Computed values

## reaction SiH3N(CH3)2* → N(CH3)2* + SiH3* on Si-terminated TaSi2(10-12) precovered with 3.9 N(CH3)2 per nm², supercell area of 1.53 nm²
optB88-vdW//rev-vdW-DF2 results
remark: the same calculation in rev-vdW-DF2 missed its lab check on clean surfaces' barriers; the barrier may be far too high, as the path may not begin at the reactant's lowest pose; the layer rearranges into a higher form than its reference, and a lower one may exist; a lower path, on which other bonds change too, may exist
apparent activation barrier, referenced to the gas-phase reactant: 0.80 eV

## the reaction Mo(PhEt)2* → Mo(PhEt)* + PhEt* on Mo(321) precovered with 7.8 H per nm², 1.67 nm² cell, PhEt: ethylbenzene
rev-vdW-DF2 results
remark: this method missed its lab check on clean surfaces' barriers; any barrier to entering the layer is left out; DFT didn't follow the whole path
apparent activation barrier, referenced to the gas-phase reactant: -4.53 eV

## reaction Ru(dmbd)(CO)3* → Ru(CO)3* + dmbd* on Ru(10-15) precovered with 11.8 H per nm², 1.69 nm² cell, dmbd: 2,3-dimethylbutadiene
r²SCAN+rVV10//rev-vdW-DF2 results
remark: the same calculation in rev-vdW-DF2 missed its lab check on clean surfaces' barriers; DFT didn't follow the whole path
apparent activation barrier, referenced to the gas-phase reactant: -2.73 eV

## HCOOH* → COOH* + H* on Ir(211) precovered with 9.1 CO/nm², supercell area of 1.09 nm²
rev-vdW-DF2 results
remark: this method missed its lab check on clean surfaces' barriers; any barrier to entering the layer is left out
apparent activation barrier, referenced to the gas-phase reactant: 0.13 eV

## reaction Rh(Me-amd)(CO)2* → Rh(Me-amd)(CO)* + CO* on Rh(111) precovered with 15.9 Zn per nm², 1.57 nm² cell, Me-amd: N,N'-dimethylacetamidinate
RPBE//rev-vdW-DF2 results
remark: the barrier may be too high, as the path starts above the reactants' lowest state
apparent activation barrier, referenced to the gas-phase reactant: 1.49 eV
ETS(covered) − ETS(clean), both relative to the gas phase: 2.07 eV

## SiHCl3* dissociation to SiHCl2* + Cl* over Ti-precovered (17.6 nm⁻²), Si-terminated C54-TiSi2(111), supercell area of 1.36 nm²
rev-vdW-DF2 results
remark: this method missed its lab check on clean surfaces' barriers; the program warned about an electronic state; the path may rise further; only an estimate, as no saddle converged; a reactant or product has no intact minimum; further bonds break past the saddle
apparent activation barrier, referenced to the gas-phase reactant: -0.47 eV

## dissociation of Al(CH3)2Cl* into Al(CH3)Cl* and CH3* on the Al/Ir-terminated IrAl(110) surface precovered with 15.6 Ir atoms per nm², supercell area of 1.02 nm²
RPBE//rev-vdW-DF2 results
remark: further bonds break past the saddle
apparent activation barrier, referenced to the gas-phase reactant: -1.08 eV

## reaction [CH3][N]1[SiH]2[N]([CH3])[C]12[CH3]* → [CH3][N]1[Si]2[N]([CH3])[C]12[CH3]* + H* on Ni/Si-terminated NiSi(010) (axes b < a < c)
r²SCAN+rVV10//rev-vdW-DF2 results
remark: the same calculation in rev-vdW-DF2 missed its lab check; it probably has a faster way to split
apparent activation barrier, referenced to the gas-phase reactant: -3.11 eV

## the reaction Ru(acac)3* → Ru(CH3C(O)CC(CH3)O)(acac)2* + H* on Al-terminated RuAl(100) precovered with 1.9 CH3CH(CH2)CH3 per nm², 1.61 nm² cell, acac: acetylacetonate
rev-vdW-DF2 results
remark: this method missed its lab check on clean surfaces' barriers; any barrier to entering the layer is left out
apparent activation barrier, referenced to the gas-phase reactant: -1.40 eV

## reaction Co(iPr-amd)2* → Co(CH3CH(CH3)NC(CH2)NCH(CH3)CH3)(iPr-amd)* + H* on Si-terminated CoSi2(111) precovered with 4.0 I per nm², 1.49 nm² cell, iPr-amd: N,N'-diisopropylacetamidinate
RPBE//rev-vdW-DF2 results
remark: any barrier to entering the layer is left out; may be bound too weakly, as this method favours another spin
apparent activation barrier, referenced to the gas-phase reactant: 3.18 eV

## reaction Sc(N(CH3)2)3* → Sc(N(CH3)2)2* + N(CH3)2* on Al/Sc-terminated Al3Sc(111) precovered with 10.3 H per nm², supercell area of 2.03 nm²
optB88-vdW//rev-vdW-DF2 results
remark: the same calculation in rev-vdW-DF2 missed its lab check on clean surfaces' barriers
apparent activation barrier, referenced to the gas-phase reactant: -1.42 eV
ETS(covered) − ETS(clean), both relative to the gas phase: 0.69 eV

## reaction Cu(P(CH3)3)(acac)* → Cu(P(CH3)3)* + acac* on Al-terminated θ-CuAl2(001) precovered with 5.5 CH3 per nm², 1.83 nm² cell, acac: acetylacetonate
rev-vdW-DF2 results
remark: this method missed its lab check on clean surfaces' barriers; the surface itself rearranges; the layer rearranges into a higher form than its reference, and a lower one may exist; only an estimate, as no saddle converged
apparent activation barrier, referenced to the gas-phase reactant: -2.80 eV

## reaction H2* → 2 H* on Si-terminated Mo3Si(110) precovered with 17.7 H per nm², supercell area of 1.35 nm²
optB88-vdW//rev-vdW-DF2 results
remark: the same calculation in rev-vdW-DF2 missed its lab check on clean surfaces' barriers; the layer rearranges into a higher form than its reference, and a lower one may exist; the search may have missed a lower arrangement of the layer
apparent activation barrier, referenced to the gas-phase reactant: 0.52 eV
ETS(covered) − ETS(clean), both relative to the gas phase: 0.59 eV